DFT results

According to HSE06-D3(BJ)//r²SCAN+rVV10, the etch step (*Si)2(*SiH)Si(OH) + H2O(g) + NH3(g) → (*Si)2Si(OH)2 + *SiH2 + NH3(g) (H2O breaking the Si-Si dimer bond, with NH3 as the proton's relay) on Si(100)-(2×1) passivated with one H per dimer atom (two per dimer) (1.18 nm² surface cell) (remark: r2SCAN+rVV10 missed its lab check on barriers; a higher saddle may lie on the way; a lower path may exist; the saddle covers only part of the step) has a barrier height measured from the adsorbed state of 0.87 eV, an E_TS relative to the separated reactants of -0.06 eV and a backward barrier from the adsorbed product state of 1.50 eV. According to HSE06-D3(BJ)//r²SCAN+rVV10, the etch step (*O)3Si(CH3) + HCl(g) → (*O)2SiCl(CH3) + *OH (HCl breaking the Si-O back bond) on α-cristobalite SiO2(101) with 4.9 single silanols per nm² (1.63 nm² cell) (remark: r2SCAN+rVV10 missed its lab check on barriers) has a barrier height ΔE‡ above the adsorbed pre-reaction complex of 1.80 eV, an E_TS (relative to separated reactants) of 1.33 eV and a reverse barrier height of 1.17 eV.